Simulation summary

| crystal | system | method | interatomic distance r(Ti-O) for the bond to the departing group [Å] | magnitude of the imaginary vibrational frequency [cm⁻¹] | Ti-O distance (forming bond) [Å] | angle θ between the incipient bond and the bond to the leaving group (LG) [degrees] |
|---|---|---|---|---|---|---|
| second transition state (TS2) in the mechanism by which H3PO4 cleaves the Ti–O bond of Ti(OH)F2-OTi(OH)3 (a cluster representing TiO2) in water | 3 further explicit waters, etchant at 1 mol/L, a path on which the metal first binds the new group; at this point: Ti-O forms | B3LYP-D4/C-PCM | 1.793 | 102 | 2.891 | 84 |